Task: estimate the r2SCAN result for WTiCN (#160).
Answer: ρ_calc 10.60 g/cm³, mean nearest-neighbour (NN) spacing 2.129 Å, unit cell dimension a 3.045 Å, c-axis length 15.08 Å and average nearest-neighbor distance at the 6-coordinate W site 2.175 Å

Q: What does r2SCAN give for Al₉Cu₄Co₂ (#164)?
A: The ρ_calc is 4.839 g/cm³, the mean nearest-neighbour (NN) spacing is 2.415 Å, the unit cell dimension a is 4.063 Å, the c-axis length is 14.76 Å and the average nearest-neighbor distance at the 11-coordinate Co site is 2.533 Å.

Q: What does HSE06 give for Ta₂PbO₆ (#162)?
A: The ρ_calc is 8.382 g/cm³, the mean nearest-neighbour (NN) spacing is 2.053 Å, the unit cell dimension a is 5.326 Å, the c-axis length is 5.363 Å and the average nearest-neighbor distance at the 6-coordinate Ta site is 1.986 Å.

Task: estimate the r2SCAN result for VN (I4/mmm).
Answer: ρ_calc 6.233 g/cm³, mean nearest-neighbour (NN) spacing 2.049 Å, unit cell dimension a 2.906 Å, c-axis length 4.097 Å and average nearest-neighbor distance at the 6-coordinate V site 2.053 Å
Experimentally, VN (Fm-3m) has a density of 6.13 g/cm³ (298 K).